Sc8TiN6 (R-3) by r²SCAN => unscreened plasma frequency ωp from the r²SCAN functional 3.06 eV, 300 K resistivity of 8-nm-wide square nanowires calculated with the r²SCAN functional 34.5 μΩ cm, ρph(77 K) from Ziman's formula with r2SCAN 1.41 μΩ cm, Drude scattering time τ at room temperature 18.6 fs, temperature coefficient of resistivity (TCR) due to electron-phonon scattering at room temperature, calculated with r2SCAN 0.471 % per K, resistivity ratio of the least conductive to the most conductive direction at the r2SCAN level 5.55
AgPrZn (Imm2, No. 44) by r²SCAN => unscreened plasma frequency ωp from the r²SCAN functional 3.62 eV, 300 K resistivity of 8-nm-wide square nanowires calculated with the r²SCAN functional 59.6 μΩ cm, ρph(77 K) from Ziman's formula with r2SCAN 13.66 μΩ cm, Drude scattering time τ at room temperature 5.91 fs, temperature coefficient of resistivity (TCR) due to electron-phonon scattering at room temperature, calculated with r2SCAN 0.342 % per K, resistivity ratio of the least conductive to the most conductive direction at the r2SCAN level 1.97
Ca2In8Pt (P4/mmm, No. 123) by r²SCAN => unscreened plasma frequency ωp from the r²SCAN functional 5.18 eV, 300 K resistivity of 8-nm-wide square nanowires calculated with the r²SCAN functional 33.5 μΩ cm, ρph(77 K) from Ziman's formula with r2SCAN 4.55 μΩ cm, τ_Drude (300 K, r2SCAN) 8.6 fs, temperature coefficient of resistivity (TCR) due to electron-phonon scattering at room temperature, calculated with r2SCAN 0.343 % per K, resistivity ratio of the least conductive to the most conductive direction at the r2SCAN level 1.63
Zr2TaC3 (C2/m) by r²SCAN => unscreened plasma frequency ωp from the r²SCAN functional 5.49 eV, 300 K resistivity of 8-nm-wide square nanowires calculated with the r²SCAN functional 34.8 μΩ cm, ρph(77 K) from Ziman's formula with r2SCAN 1.67 μΩ cm, τ_Drude (300 K, r2SCAN) 9.2 fs, temperature coefficient of resistivity (TCR) due to electron-phonon scattering at room temperature, calculated with r2SCAN 0.465 % per K, resistivity ratio of the least conductive to the most conductive direction at the r2SCAN level 1.07
NSb3Zr5 (P63/mcm, No. 193) by r²SCAN => unscreened plasma frequency ωp from the r²SCAN functional 2.47 eV, 300 K resistivity of 8-nm-wide square nanowires calculated with the r²SCAN functional 88.1 μΩ cm, phonon-limited electrical resistivity at 77 K from the Ziman formula 21.95 μΩ cm, τ_Drude (300 K, r2SCAN) 5.9 fs, temperature coefficient of resistivity (TCR) due to electron-phonon scattering at room temperature, calculated with r2SCAN 0.367 % per K, resistivity ratio of the least conductive to the most conductive direction at the r2SCAN level 2.74
Hf5N4 (R-3m, No. 166) by r²SCAN => unscreened plasma frequency ωp from the r²SCAN functional 3.61 eV, 300 K resistivity of 8-nm-wide square nanowires calculated with the r²SCAN functional 94.6 μΩ cm, ρph(77 K) from Ziman's formula with r2SCAN 11.75 μΩ cm, τ_Drude (300 K, r2SCAN) 4.8 fs, temperature coefficient of resistivity (TCR) due to electron-phonon scattering at room temperature, calculated with r2SCAN 0.396 % per K, electrical resistivity anisotropy ratio (max/min) 1.13
Pd3Si (Pnma, No. 62) by r²SCAN => unscreened plasma frequency ωp from the r²SCAN functional 2.79 eV, 300 K resistivity of 8-nm-wide square nanowires calculated with the r²SCAN functional 48.1 μΩ cm, ρph(77 K) from Ziman's formula with r2SCAN 4.24 μΩ cm, τ_Drude (300 K, r2SCAN) 26.2 fs, phonon-limited (1/ρ)(dρ/dT) at room temperature 0.360 % per K, resistivity ratio of the least conductive to the most conductive direction at the r2SCAN level 1.55
Mo5W2 (R-3m, No. 166) by r²SCAN => unscreened plasma frequency ωp from the r²SCAN functional 7.68 eV, 300 K resistivity of 8-nm-wide square nanowires calculated with the r²SCAN functional 12.3 μΩ cm, ρph(77 K) from Ziman's formula with r2SCAN 0.70 μΩ cm, τ_Drude (300 K, r2SCAN) 13.3 fs, temperature coefficient of resistivity (TCR) due to electron-phonon scattering at room temperature, calculated with r2SCAN 0.379 % per K, resistivity ratio of the least conductive to the most conductive direction at the r2SCAN level 1.07
TlCu4S3 (P4/mmm) by the bands' velocities (r²SCAN, with PBEsol's spin-orbit correction) => unscreened plasma frequency ωp from the r²SCAN functional 2.20 eV
AgAlPd2 (P4/mmm, No. 123) by r²SCAN => unscreened plasma frequency ωp from the r²SCAN functional 6.93 eV, 300 K resistivity of 8-nm-wide square nanowires calculated with the r²SCAN functional 15.1 μΩ cm, ρph(77 K) from Ziman's formula with r2SCAN 0.77 μΩ cm, τ_Drude (300 K, r2SCAN) 21.9 fs, phonon-limited (1/ρ)(dρ/dT) at room temperature 0.364 % per K, resistivity ratio of the least conductive to the most conductive direction at the r2SCAN level 1.43
C3Mo2Ta2 (C2/m, No. 12) by r²SCAN => unscreened plasma frequency ωp from the r²SCAN functional 4.02 eV, 300 K resistivity of 8-nm-wide square nanowires calculated with the r²SCAN functional 57.1 μΩ cm, ρph(77 K) from Ziman's formula with r2SCAN 6.58 μΩ cm, τ_Drude (300 K, r2SCAN) 6.4 fs, temperature coefficient of resistivity (TCR) due to electron-phonon scattering at room temperature, calculated with r2SCAN 0.398 % per K, resistivity ratio of the least conductive to the most conductive direction at the r2SCAN level 1.37
iridium, spin-orbit: if heavy by the bands' velocities (r²SCAN, with PBEsol's spin-orbit correction) => unscreened plasma frequency ωp from the r²SCAN functional 10.10 eV